HSE06 at r2SCAN's lattice run on diamond cubic Si, V_{Si}-B_{Si} complex, charge +1, C3v symmetry, local vibrational mode: the only one, 2-fold degenerate finished: harmonic wavenumber (64-site cell, one k-point) = 697 cm-1
r2SCAN-D4//ωB97X-D3(BJ) run on gas-phase dissociative ionization e⁻ + 1-C6H12 → CH3CH2CH2CHCHCH2⁺ + H + 2 e⁻, parent molecule: 1-hexene finished: thermochemical threshold energy at 0 K = 10.63 eV
RPBE//rev-vdW-DF2 run on reaction 3/2 RhSi(s) + SiH2I2(g) → 1/2 Rh3Si4(s) + 1/2 SiI4(g) + H2(g) (remark: not checked against measurements) finished: electronic reaction energy = 0.03 eV, reaction free energy with each gas at 1 bar (200 °C) = -0.14 eV, reaction free energy with each gas at 1 bar (300 °C) = -0.17 eV, reaction free energy with each gas at 1 bar (400 °C) = -0.20 eV
r2SCAN (VASP) run on SiC in F-43m, Te on Si's site at the intrinsic stacking fault on (111), charge 0 (remark: not checked against measurements; the charge may not stay on the guest; a lower structure may be missing) finished: segregation energy (on the site nearest the fault plane, negative if bound) = 0.717 eV, segregation energy (on the lowest site near the fault, negative if bound) = 0.301 eV, change in the fault energy per 1% of sites (of the Si sites, estimated for a dilute random solution) = 39.5 mJ/m²
optB88-vdW//rev-vdW-DF2 run on scission of surface-bound PO into adsorbed O and P on the Si-terminated (011) plane of IrSi (Miller indices referred to axes with b < a < c) (remark: the same calculation in rev-vdW-DF2 missed its lab check; the top lies below the separated reactants or products) finished: activation barrier from the adsorbed reactant = 1.33 eV
hybrid DFT (HSE06) run on cubic Y2O3 in Ia-3, N_{O} defect, charge +3, spin 1, about C1 symmetry, nucleus: Y with 6 O at 2.13 to 2.63 Å, 3.39 Å from the atom with the most spin (remark: this charge is never the stable one; the isotropic part lacks core polarization) finished: principal ⁸⁹Y hyperfine value (smallest in size) = -1.68 MHz, principal ⁸⁹Y hyperfine value (middle in size) = -1.69 MHz, principal ⁸⁹Y hyperfine value (largest in size) = -3.31 MHz
RPBE//rev-vdW-DF2 run on ZnCl2/Ru(0001) (remark: the same calculation in rev-vdW-DF2 missed its lab check on binding energies; some starts fell apart, so it may be short-lived) finished: harmonic free energy of adsorption at 10 Pa (200 °C) = 0.32 eV, harmonic free energy of adsorption at 10 Pa (300 °C) = 0.54 eV, harmonic free energy of adsorption at 10 Pa (400 °C) = 0.76 eV
DFT (r2SCAN) run on GaSb in F-43m, positive Frank partial dislocation, 1/3⟨111⟩ partial dislocation, line along ⟨110⟩, fault in the (111) plane, core configuration of lowest energy found, periodic dipoles with 22 Å between cores (remark: not checked against measurements) finished: prelogarithmic elastic factor = 0.293 eV/Å, excess volume per unit length (mean of the Ga and Sb cores) = 1.7 Å³/Å
r2SCAN+rVV10 on rescaled rev-vdW-DF2 geometries run on Mg in place of one W atom in the top plane of the W(110) surface (remark: the same calculation in rev-vdW-DF2 missed its lab check on pure metals) finished: substitution energy (Mg taken from solid Mg, W returned to solid W) = -0.12 eV, segregation energy (from the like site 4.4 Å deep, negative if this site is favored) = -1.47 eV
LAK on r2SCAN geometries run on InGaZnO4 (R3m) with Sb on 25% of the In sites (3.1×10²¹ cm⁻³), crystal with Ga and Zn in separate layers, periodic array of neutral dopants, at the undoped r2SCAN lattice, no spin-orbit coupling (remark: not checked against measurements) finished: shift of the valence band edge on doping (aligned at the host's cores) = -0.005 eV, spectral weight kept by the valence band edge = 99 %, share of the valence band edge on Sb = 0.1 %
LAK on r2SCAN geometries run on amorphous GaZnO_x (Ga/Zn = 1/1), O atom (bonded to 3 Ga; 2.45 Å from the defect) at an O vacancy holding two H (charge 0; as two H on metals; the missing O was bonded to 2 Ga and 1 Zn; nearest metals Ga at 1.8 Å, Zn at 1.9 Å, Ga at 2.2 Å, Zn at 3.2 Å and Ga at 3.2 Å) (remark: such values missed their lab check; a learned potential made the glass) finished: quadrupole coupling C_Q of ¹⁷O = 6.00 MHz
LAK on r2SCAN geometries run on amorphous InGaO_x (In/Ga = 1/1), O atom (bonded to 1 In and 2 Ga; 2.31 Å from the defect) at an O vacancy holding two H (charge +2; as one H on metal and a hydroxyl; the missing O was bonded to 1 In and 2 Ga; nearest metals Ga at 1.8 Å, Ga at 1.9 Å, In at 2.4 Å, Ga at 3.4 Å and In at 3.8 Å) (remark: such values missed their lab check; a learned potential made the glass) finished: quadrupole coupling C_Q of ¹⁷O = 4.00 MHz
RPBE run on transgranular (lattice) diffusion of Ge in fcc Au (remark: the same calculation in r2SCAN missed its lab check) finished: activation energy including any defect formation = 0.58 eV
ωB97M-V/SMD//B3LYP-D4 run on third transition state in the aqueous cleavage of the Sn-O bond of Sn(CH3)(OH)2-OSn(OH)2CH3 (a cluster model of a tin-oxo resist) by HF, 3 further explicit waters, etchant at 1 mol/L, a path on which the metal first binds the new group; at this point: 3 H transfers finished: Sn-O Wiberg bond order (bond to the leaving group) = 0.33, intrinsic atomic orbital charge on the central Sn = 1.88 e, intrinsic atomic orbital charge on the leaving O = -0.84 e
scalar-relativistic r2SCAN run on Cl–Te pair (neutral atoms, isolated), lowest-lying state found, unrestricted orbitals finished: expectation value of S² (0.25 Å apart) = 0.75, expectation value of S² (0.3 Å apart) = 3.75, expectation value of S² (0.35 Å apart) = 0.75, expectation value of S² (0.4 Å apart) = 0.75, expectation value of S² (0.45 Å apart) = 0.76, expectation value of S² (0.5 Å apart) = 3.76
CCSD(T)//ωB97X-D3(BJ) run on gas-phase ion-pair formation e⁻ + GaMe(SiMe3) → Ga(SiMe3)⁺ + CH3⁻ + e⁻ (remark: not checked against measurements) finished: thermochemical threshold energy at 0 K = 8.31 eV